First-principles data

Task: estimate the r²SCAN result for V(Sn)⁰ in barium gold tin antimonide BaAu2SnSb in I-4m2 (pure-element reservoirs, 25-atom supercell).
Answer: formation energy E_f 0.29 eV

Q: What does r2SCAN+D3(BJ)-ATM+SOC give for V(Ag)⁰ (next to 6 Ag, 2 Au and 4 Pt) in PtAuAg2 intermetallic in Pmm2 (pure-element reservoirs, 32-atom supercell) (remark: doubtful: it includes the strain energy of another functional's geometry)?
A: The formation energy E_f is 1.24 eV.